Simulation summary

r2SCAN with HSE06 band edges predicts that substitutional Co on the Al site in kyanite-type Al₂GeO₅ (2i site at (0.04, 0.32, 0.3)) has a no. of unpaired e⁻ (charge +1) of 1, a no. of unpaired e⁻ (charge 0) of 0.00 and a no. of unpaired e⁻ (charge -1) of 3.
r2SCAN with HSE06 band edges predicts that a H interstitial in beta-MgMoO₄ has a no. of unpaired e⁻ (charge +1) of 0.00, a no. of unpaired e⁻ (charge 0) of 1 and a no. of unpaired e⁻ (charge -1) of 0.00.
r2SCAN with HSE06 band edges gives substitutional Li on the Be site in BeCN₂ (I4̄2d, No. 122) (remark: further charges may be stable) a no. of unpaired e⁻ (charge 0) of 1 and a no. of unpaired e⁻ (charge -1) of 0.00.
r2SCAN with HSE06 band edges predicts that substitutional Si on the As site in As₂BaO₆ (C2/c, No. 15) (4e site (0, 0.53, 0.25)) (remark: further charges may be stable) has a no. of unpaired e⁻ (charge 0) of 1 and a no. of unpaired e⁻ (charge -1) of 0.00.
r2SCAN with HSE06 band edges gives substitutional Zr on the La site in La₂O₂Te (I4/mmm, No. 139) a no. of unpaired e⁻ (charge +1) of 0.00, a no. of unpaired e⁻ (charge 0) of 1 and a no. of unpaired e⁻ (charge -1) of 0.00.
r2SCAN with HSE06 band edges predicts that substitutional N on the O site in scheelite-type LuO₄V (I4₁/a, No. 88) (remark: further charges may be stable) has a no. of unpaired e⁻ (charge +3) of 0.00, a no. of unpaired e⁻ (charge +1) of 0.00, a no. of unpaired e⁻ (charge 0) of 1 and a no. of unpaired e⁻ (charge -1) of 0.00.
r2SCAN with HSE06 band edges predicts that Cr on Ti's site in Ba2TiO4 (P21/c) (remark: Its formation energy is below zero at every Fermi level, so either the crystal takes up this defect in bulk, or a competing phase that would limit it isn't listed) has a no. of unpaired e⁻ (charge +2) of 0.00, a no. of unpaired e⁻ (charge +1) of 1, a no. of unpaired e⁻ (charge 0) of 2, a no. of unpaired e⁻ (charge -1) of 3, a no. of unpaired e⁻ (charge -2) of 4 and a no. of unpaired e⁻ (charge -4) of 4.
r2SCAN with HSE06 band edges gives an As vacancy in chalcopyrite GaAs₀.₅P₀.₅ (remark: further charges may be stable) a no. of unpaired e⁻ (charge +3) of 0.00, a no. of unpaired e⁻ (charge +1) of 0.00, a no. of unpaired e⁻ (charge -1) of 0.00, a no. of unpaired e⁻ (charge -2) of 1 and a no. of unpaired e⁻ (charge -3) of 0.00.
r2SCAN+rVV10 with HSE06 band edges gives a Se vacancy in CdSeTe₄Zn₄ (Imm2, No. 44) a no. of unpaired e⁻ (charge +2) of 0.00, a no. of unpaired e⁻ (charge 0) of 0.00, a no. of unpaired e⁻ (charge -1) of 1 and a no. of unpaired e⁻ (charge -2) of 0.00.
r2SCAN with HSE06 band edges gives a S vacancy in F₄La₂S₂Sr (I4/mmm, No. 139) (remark: further charges may be stable) a no. of unpaired e⁻ (charge +2) of 0.00 and a no. of unpaired e⁻ (charge +1) of 1.
r2SCAN with HSE06 band edges gives Y vacancy in SrY2O4 (Cmcm) a no. of unpaired e⁻ (charge +3) of 0.00, a no. of unpaired e⁻ (charge +2) of 1, a no. of unpaired e⁻ (charge 0) of 1, a no. of unpaired e⁻ (charge -1) of 0.00, a no. of unpaired e⁻ (charge -2) of 1 and a no. of unpaired e⁻ (charge -3) of 0.00.
r2SCAN with HSE06 band edges predicts that substitutional Ni on the Ca site in Ag₂CaO₄ (I4₁/a, No. 88) has a no. of unpaired e⁻ (charge +2) of 0.00, a no. of unpaired e⁻ (charge +1) of 1 and a no. of unpaired e⁻ (charge 0) of 2.